| formula | system | theory | remark | VBM at Γ relative to the vacuum level above [eV] | fraction of the VBM state localized on layer 1 from the bottom [%] | fraction of the VBM state localized on layer 2 from the bottom [%] | conduction band edge at M with respect to the vacuum level above the slab [eV] | layer 1 contribution to the CBM (layers counted from the bottom) [%] | layer 2 contribution to the CBM (layers counted from the bottom) [%] |
|---|---|---|---|---|---|---|---|---|---|
| HfSSe(S-Hf-Se)/GaSe in AbbA BaC stacking, HfSSe on top and its atoms listed from the bottom | sites lettered from the bottom, anions in capitals, strained to a common lattice | rev-vdW-DF2 with spin-orbit coupling | not checked against measurements | -5.911 | 2 | 98 | -5.187 | 1 | 99 |